DFT results

With r2SCAN+rVV10, we obtain for a-Si0.74B0.14Al0.12O1.87 (remark: a learned potential made the glass) a Cahill minimum lattice thermal conductivity at 300 K of 1.0 W m-1 K-1, a high-temperature minimum thermal conductivity (Cahill model) of 1.2 W m-1 K-1, a v_L of 5.79 km s⁻¹ and a transverse acoustic velocity of 3.43 km s⁻¹. With r2SCAN+rVV10, we obtain for a-C–H (79 at.% C and 21 at.% H, 2.713 g/cc) (remark: a learned potential made the glass; the glass is under strong stress) a Cahill minimum lattice thermal conductivity at 300 K of 2.0 W m-1 K-1, a high-temperature minimum thermal conductivity (Cahill model) of 5.3 W m-1 K-1, a v_L of 14.4 km s⁻¹ and a transverse acoustic velocity of 8.57 km s⁻¹. Calculations on a-Si0.92O0.08 (2.261 g/cc) with r2SCAN+rVV10 (remark: a learned potential made the glass) yield a Cahill minimum lattice thermal conductivity at 300 K of 1.0 W m-1 K-1, a high-temperature minimum thermal conductivity (Cahill model) of 1.3 W m-1 K-1, a v_L of 7.59 km s⁻¹ and a transverse acoustic velocity of 4.47 km s⁻¹. With r2SCAN+rVV10, we obtain for amorphous Bi55Te45 oxide (remark: a learned potential made the glass) a Cahill minimum lattice thermal conductivity at 300 K of 0.49 W m-1 K-1, a high-temperature minimum thermal conductivity (Cahill model) of 0.51 W m-1 K-1, a v_L of 2.86 km s⁻¹ and a transverse acoustic velocity of 1.56 km s⁻¹. Calculations on amorphous Hf67Si27Zr6 oxide with r2SCAN+rVV10 (remark: a learned potential made the glass) yield a Cahill minimum lattice thermal conductivity at 300 K of 0.86 W m-1 K-1, a high-temperature minimum thermal conductivity (Cahill model) of 0.94 W m-1 K-1, a v_L of 4.46 km s⁻¹ and a transverse acoustic velocity of 2.41 km s⁻¹. With r2SCAN+rVV10, we obtain for a-Si0.63B0.25Zn0.12O1.755 (remark: a learned potential made the glass; the cells have voids) a Cahill minimum lattice thermal conductivity at 300 K of 0.94 W m-1 K-1, a high-temperature minimum thermal conductivity (Cahill model) of 1.0 W m-1 K-1, a v_L of 4.96 km s⁻¹ and a transverse acoustic velocity of 2.98 km s⁻¹. Calculations on a-Si0.81Al0.19O1.905 with r2SCAN+rVV10 (remark: a learned potential made the glass) yield a Cahill minimum lattice thermal conductivity at 300 K of 1.1 W m-1 K-1, a high-temperature minimum thermal conductivity (Cahill model) of 1.2 W m-1 K-1, a v_L of 6.10 km s⁻¹ and a transverse acoustic velocity of 3.62 km s⁻¹. With r2SCAN+rVV10, we obtain for a-Sn0.05Ge0.5Sb0.15Te0.3 (remark: a learned potential made the glass; its conductivities tend to be high) a Cahill minimum lattice thermal conductivity at 300 K of 0.36 W m-1 K-1, a high-temperature minimum thermal conductivity (Cahill model) of 0.37 W m-1 K-1, a v_L of 2.98 km s⁻¹ and a transverse acoustic velocity of 1.68 km s⁻¹. With r2SCAN+rVV10, we obtain for a-Hf0.48Sr0.22Al0.2Ba0.1O1.58 (remark: a learned potential made the glass) a Cahill minimum lattice thermal conductivity at 300 K of 0.77 W m-1 K-1, a high-temperature minimum thermal conductivity (Cahill model) of 0.84 W m-1 K-1, a v_L of 4.40 km s⁻¹ and a transverse acoustic velocity of 2.29 km s⁻¹. With r2SCAN+rVV10, we obtain for a-In0.2Ge0.25As0.06Se0.49 (remark: a learned potential made the glass; its conductivities tend to be high) a Cahill minimum lattice thermal conductivity at 300 K of 0.37 W m-1 K-1, a high-temperature minimum thermal conductivity (Cahill model) of 0.37 W m-1 K-1, a v_L of 2.93 km s⁻¹ and a transverse acoustic velocity of 1.56 km s⁻¹. With r2SCAN+rVV10, we obtain for a-Si0.52Al0.25Zr0.23O1.875 (remark: a learned potential made the glass) a Cahill minimum lattice thermal conductivity at 300 K of 1.0 W m-1 K-1, a high-temperature minimum thermal conductivity (Cahill model) of 1.2 W m-1 K-1, a v_L of 5.80 km s⁻¹ and a transverse acoustic velocity of 3.25 km s⁻¹. With r2SCAN+rVV10, we obtain for amorphous As11Te89 (remark: a learned potential made the glass; its conductivities tend to be high) a Cahill minimum lattice thermal conductivity at 300 K of 0.23 W m-1 K-1, a high-temperature minimum thermal conductivity (Cahill model) of 0.23 W m-1 K-1, a v_L of 2.17 km s⁻¹ and a transverse acoustic velocity of 1.14 km s⁻¹. Calculations on a-Hf0.51Zr0.29Y0.12Ti0.08O1.94 with r2SCAN+rVV10 (remark: a learned potential made the glass) yield a Cahill minimum lattice thermal conductivity at 300 K of 0.96 W m-1 K-1, a high-temperature minimum thermal conductivity (Cahill model) of 1.1 W m-1 K-1, a v_L of 5.09 km s⁻¹ and a transverse acoustic velocity of 2.64 km s⁻¹. With r2SCAN+rVV10, we obtain for a-SiYZrOxNy (Si:Y:Zr = 53:24:23, O:N = 70:30) (remark: a learned potential made the glass) a Cahill minimum lattice thermal conductivity at 300 K of 1.1 W m-1 K-1, a high-temperature minimum thermal conductivity (Cahill model) of 1.3 W m-1 K-1, a v_L of 6.14 km s⁻¹ and a transverse acoustic velocity of 3.39 km s⁻¹. With r2SCAN+rVV10, we obtain for amorphous Zr63Si23Ba14 oxide (remark: a learned potential made the glass) a Cahill minimum lattice thermal conductivity at 300 K of 0.93 W m-1 K-1, a high-temperature minimum thermal conductivity (Cahill model) of 1.0 W m-1 K-1, a v_L of 5.23 km s⁻¹ and a transverse acoustic velocity of 2.78 km s⁻¹. With r2SCAN+rVV10, we obtain for a-Al0.4Hf0.3Si0.3O1.8 (remark: a learned potential made the glass) a Cahill minimum lattice thermal conductivity at 300 K of 1.0 W m-1 K-1, a high-temperature minimum thermal conductivity (Cahill model) of 1.2 W m-1 K-1, a v_L of 5.45 km s⁻¹ and a transverse acoustic velocity of 3.01 km s⁻¹. Calculations on amorphous As28Ge23Se32S17 with r2SCAN+rVV10 (remark: a learned potential made the glass; its conductivities tend to be high) yield a Cahill minimum lattice thermal conductivity at 300 K of 0.32 W m-1 K-1, a high-temperature minimum thermal conductivity (Cahill model) of 0.32 W m-1 K-1, a v_L of 2.54 km s⁻¹ and a transverse acoustic velocity of 1.42 km s⁻¹. Calculations on amorphous Nb39Hf33Zr28 oxide with r2SCAN+rVV10 (remark: a learned potential made the glass) yield a Cahill minimum lattice thermal conductivity at 300 K of 0.95 W m-1 K-1, a high-temperature minimum thermal conductivity (Cahill model) of 1.1 W m-1 K-1, a v_L of 5.00 km s⁻¹ and a transverse acoustic velocity of 2.74 km s⁻¹. Calculations on amorphous Hf36La26Si26Ti12 oxide with r2SCAN+rVV10 (remark: a learned potential made the glass) yield a Cahill minimum lattice thermal conductivity at 300 K of 0.84 W m-1 K-1, a high-temperature minimum thermal conductivity (Cahill model) of 0.92 W m-1 K-1, a v_L of 4.59 km s⁻¹ and a transverse acoustic velocity of 2.40 km s⁻¹. With r2SCAN+rVV10, we obtain for a-Nb0.73Ge0.27O2.365 (remark: a learned potential made the glass) a Cahill minimum lattice thermal conductivity at 300 K of 0.73 W m-1 K-1, a high-temperature minimum thermal conductivity (Cahill model) of 0.78 W m-1 K-1, a v_L of 4.08 km s⁻¹ and a transverse acoustic velocity of 2.38 km s⁻¹. Calculations on a-Zr0.77Ti0.23O2 with r2SCAN+rVV10 (remark: a learned potential made the glass) yield a Cahill minimum lattice thermal conductivity at 300 K of 1.1 W m-1 K-1, a high-temperature minimum thermal conductivity (Cahill model) of 1.4 W m-1 K-1, a v_L of 6.31 km s⁻¹ and a transverse acoustic velocity of 3.21 km s⁻¹. With r2SCAN+rVV10, we obtain for a-Ta0.64La0.36O2.14 (remark: a learned potential made the glass) a Cahill minimum lattice thermal conductivity at 300 K of 0.70 W m-1 K-1, a high-temperature minimum thermal conductivity (Cahill model) of 0.74 W m-1 K-1, a v_L of 3.92 km s⁻¹ and a transverse acoustic velocity of 2.05 km s⁻¹. Calculations on amorphous Ge40Se38Te22 with r2SCAN+rVV10 (remark: a learned potential made the glass; its conductivities tend to be high) yield a Cahill minimum lattice thermal conductivity at 300 K of 0.29 W m-1 K-1, a high-temperature minimum thermal conductivity (Cahill model) of 0.29 W m-1 K-1, a v_L of 2.41 km s⁻¹ and a transverse acoustic velocity of 1.32 km s⁻¹. With r2SCAN+rVV10, we obtain for amorphous SnWAlOx (Sn:W:Al = 64:20:16) (remark: a learned potential made the glass) a Cahill minimum lattice thermal conductivity at 300 K of 0.89 W m-1 K-1, a high-temperature minimum thermal conductivity (Cahill model) of 0.98 W m-1 K-1, a v_L of 4.62 km s⁻¹ and a transverse acoustic velocity of 2.58 km s⁻¹. With r2SCAN+rVV10, we obtain for amorphous Sb36Ge14Te50 (remark: a learned potential made the glass; its conductivities tend to be high) a Cahill minimum lattice thermal conductivity at 300 K of 0.25 W m-1 K-1, a high-temperature minimum thermal conductivity (Cahill model) of 0.26 W m-1 K-1, a v_L of 2.33 km s⁻¹ and a transverse acoustic velocity of 1.25 km s⁻¹. Calculations on a-Ge0.31As0.12Te0.47Se0.1 with r2SCAN+rVV10 (remark: a learned potential made the glass; its conductivities tend to be high) yield a Cahill minimum lattice thermal conductivity at 300 K of 0.27 W m-1 K-1, a high-temperature minimum thermal conductivity (Cahill model) of 0.27 W m-1 K-1, a v_L of 2.37 km s⁻¹ and a transverse acoustic velocity of 1.30 km s⁻¹. With r2SCAN+rVV10, we obtain for amorphous AlZrHfOx (Al:Zr:Hf = 46:38:16) (remark: a learned potential made the glass) a Cahill minimum lattice thermal conductivity at 300 K of 1.2 W m-1 K-1, a high-temperature minimum thermal conductivity (Cahill model) of 1.4 W m-1 K-1, a v_L of 6.26 km s⁻¹ and a transverse acoustic velocity of 3.30 km s⁻¹. Calculations on a-SiMgOxNy (Si:Mg = 60:40, O:N = 54:46) with r2SCAN+rVV10 (remark: a learned potential made the glass) yield a Cahill minimum lattice thermal conductivity at 300 K of 1.4 W m-1 K-1, a high-temperature minimum thermal conductivity (Cahill model) of 1.9 W m-1 K-1, a v_L of 8.02 km s⁻¹ and a transverse acoustic velocity of 4.50 km s⁻¹. With r2SCAN+rVV10, we obtain for a-Ge0.21P0.09Se0.7 (remark: a learned potential made the glass; its conductivities tend to be high) a Cahill minimum lattice thermal conductivity at 300 K of 0.25 W m-1 K-1, a high-temperature minimum thermal conductivity (Cahill model) of 0.25 W m-1 K-1, a v_L of 2.12 km s⁻¹ and a transverse acoustic velocity of 1.16 km s⁻¹. With r2SCAN+rVV10, we obtain for amorphous Si38Ba28Pb22Te12 oxide (remark: a learned potential made the glass) a Cahill minimum lattice thermal conductivity at 300 K of 0.54 W m-1 K-1, a high-temperature minimum thermal conductivity (Cahill model) of 0.56 W m-1 K-1, a v_L of 3.28 km s⁻¹ and a transverse acoustic velocity of 1.73 km s⁻¹. With r2SCAN+rVV10, we obtain for a-Si0.11Te0.57S0.32 (remark: a learned potential made the glass; the alloy has partly unmixed; its conductivities tend to be high) a Cahill minimum lattice thermal conductivity at 300 K of 0.26 W m-1 K-1, a high-temperature minimum thermal conductivity (Cahill model) of 0.26 W m-1 K-1, a v_L of 2.29 km s⁻¹ and a transverse acoustic velocity of 1.24 km s⁻¹. Calculations on a-Ge0.22Se0.78 with r2SCAN+rVV10 (remark: a learned potential made the glass; its conductivities tend to be high) yield a Cahill minimum lattice thermal conductivity at 300 K of 0.24 W m-1 K-1, a high-temperature minimum thermal conductivity (Cahill model) of 0.24 W m-1 K-1, a v_L of 2.03 km s⁻¹ and a transverse acoustic velocity of 1.10 km s⁻¹.